First-principles data

Compound, Case, Functional, Remark, Result
rutile TiO2, "titanium-site tungsten (W(Ti)), M_tot = 1 μ_B at q = +1, M_tot = 2 μ_B at q = 0", DD-r2SCAN, "depends on the cell's size; from an extrapolated curve; such barriers missed their lab check, and real ones can be far lower", "classical activation energy for electron capture at charge +1, from the CC diagram 0.07 eV; electron capture barrier from Marcus theory (initial charge state +1) 0.08 eV"
α-cristobalite SiO2(101) with 4.9 Cl per nm², "etch step (*O)SiCl3 + HCl(g) → *OH + SiCl4(g) (HCl breaking the last Si-O back bond; once the site has reacted with 2 HCl), 1.63 nm² cell", transition-state theory on rev-vdW-DF2//r2SCAN+rVV10, r2SCAN+rVV10 missed its lab check on barriers, log10 of the forward rate per vacant site (s⁻¹) from the gas at a reactant partial pressure of 1 Torr and 25 °C -18.5; log10 of the forward rate per vacant site (s⁻¹) from the gas at a reactant partial pressure of 1 Torr and 250 °C -9.7; log10 of the forward rate per vacant site (s⁻¹) from the gas at a reactant partial pressure of 1 Torr and 600 °C -5.0; log10 of the rate constant in s⁻¹ for reaction from the adsorbed state at 25 °C -12.9; log10 of the rate constant in s⁻¹ for reaction from the adsorbed state at 250 °C -2.9